With diffusion Monte Carlo on cohesion (with LDA's fixed nodes, against r2SCAN), we obtain for monoclinic Na4Sr2SiP4 (space group Cc) a diffusion Monte Carlo correction to the cohesive energy of -0.06 eV atom⁻¹.
With diffusion Monte Carlo on cohesion (with LDA's fixed nodes, against r2SCAN+rVV10), we obtain for BaMg2N2 (space group P-3m1) a diffusion Monte Carlo correction to the cohesive energy of -0.24 eV atom⁻¹.
Calculations on trigonal MgBe2P2 (space group P-3m1) with diffusion Monte Carlo on cohesion (with LDA's fixed nodes, against r2SCAN) yield a diffusion Monte Carlo correction to the cohesive energy of -0.24 eV atom⁻¹.
With diffusion Monte Carlo on cohesion (with LDA's fixed nodes, against r2SCAN), we obtain for strontianite (SrCO3) a diffusion Monte Carlo correction to the cohesive energy of -0.02 eV atom⁻¹.
With diffusion Monte Carlo on cohesion (with LDA's fixed nodes, against r2SCAN), we obtain for Sr3AsP2 (space group P-62m) a diffusion Monte Carlo correction to the cohesive energy of -0.14 eV atom⁻¹.
With diffusion Monte Carlo on cohesion (with LDA's fixed nodes, against r2SCAN), we obtain for anticotunnite Cs2Se a diffusion Monte Carlo correction to the cohesive energy of 0.11 eV atom⁻¹.
Calculations on rhombohedral Ba4N2HBr (space group R-3m) with diffusion Monte Carlo on cohesion (with LDA's fixed nodes, against r2SCAN) yield a diffusion Monte Carlo correction to the cohesive energy of -0.02 eV atom⁻¹.
Calculations on tetragonal KCaP (space group P4/nmm) with diffusion Monte Carlo on cohesion (with LDA's fixed nodes, against r2SCAN) yield a diffusion Monte Carlo correction to the cohesive energy of -0.13 eV atom⁻¹.
Calculations on triclinic SrAlSi5O2N7 (space group P1) with diffusion Monte Carlo on cohesion (with LDA's fixed nodes, against r2SCAN) yield a diffusion Monte Carlo correction to the cohesive energy of 0.04 eV atom⁻¹.
Calculations on orthorhombic NaSi2N3 (space group Cmc21) with diffusion Monte Carlo on cohesion (with LDA's fixed nodes, against r2SCAN) yield a diffusion Monte Carlo correction to the cohesive energy of 0.04 eV atom⁻¹.
With diffusion Monte Carlo on cohesion (with LDA's fixed nodes, against r2SCAN+rVV10), we obtain for tetragonal Al2CS (space group I-42d) a diffusion Monte Carlo correction to the cohesive energy of -0.14 eV atom⁻¹.
Calculations on monoclinic Ba2SiSe3S (space group P21) with diffusion Monte Carlo on cohesion (with LDA's fixed nodes, against r2SCAN+rVV10) yield a diffusion Monte Carlo correction to the cohesive energy of -0.13 eV atom⁻¹.
With diffusion Monte Carlo on cohesion (with LDA's fixed nodes, against r2SCAN), we obtain for monoclinic Sb2O5 (space group C2/c) a diffusion Monte Carlo correction to the cohesive energy of 0.06 eV atom⁻¹.
Calculations on orthorhombic CsSe4 (space group Pbcm) with diffusion Monte Carlo on cohesion (with LDA's fixed nodes, against r2SCAN+rVV10) yield a diffusion Monte Carlo correction to the cohesive energy of -0.18 eV atom⁻¹.
Calculations on CaO with diffusion Monte Carlo on cohesion (with LDA's fixed nodes, against r2SCAN) yield a diffusion Monte Carlo correction to the cohesive energy of -0.17 eV atom⁻¹.
With diffusion Monte Carlo on cohesion (with LDA's fixed nodes, against r2SCAN), we obtain for low kalsilite (KAlSiO4) a diffusion Monte Carlo correction to the cohesive energy of 0.01 eV atom⁻¹.